Computed values

| Formula | System | Theory | Remark | Energy of the final state relative to the neutral passivated site alone and H2O in the gas [eV] |
|---|---|---|---|---|
| SiO2 on a Si(001) substrate | Si dangling bond (backed by three Si, a centre of the Pb family) near the interface, 0.9 Å into the Si from interface 1, total charge 0, reaction: Si-F + H2O → Si-OH + HF | r²SCAN | one path at one site in one model; the products have a lower arrangement; not checked against measurements | 0.27 |
| dangling bond on a silicon atom with two Si and one O nearest neighbors, in the vicinity of the HfO2/Si(001) interface | 0.4 Å into the Si from interface 1, the upper (001) face of Si against HfO2, total charge 0, reaction: Si-H + H2O → Si-OH + H2 | r²SCAN+rVV10 | one path at one site in one model; not checked against measurements | -0.99 |